Q: What does HSE06-D3(BJ)//r2SCAN+rVV10 give for the reaction Zr* + 4 F* + 2 Zn(C2H5)2(g) → ZrF2(C2H5)2(g) + 2 ZnF(C2H5)(g) at the added Zr atom (originally bonded to 6 F) on β-ZrF4(100) with one added ZrF4 unit (1.54 nm² cell) (remark: r2SCAN+rVV10 missed its lab check on which materials etch)?
A: The overall reaction energy per atom removed is 3.99 eV.

Task: estimate the LAK on r2SCAN geometries result for a Ga atom (bonded to 5 O; to 4 O without the defect; 3.85 Å from the defect) at interstitial H (charge +1; as a hydroxyl; nearest metals Ga at 2.3 Å, In at 2.4 Å, Ga at 2.5 Å, Ga at 2.8 Å and In at 3.0 Å) in amorphous In-Ga-Zn-O (In:Ga:Zn = 2:1:1) (remark: such values missed their lab check; a learned potential made the glass).
Answer: nuclear quadrupole coupling constant C_Q of ⁷¹Ga -28.5 MHz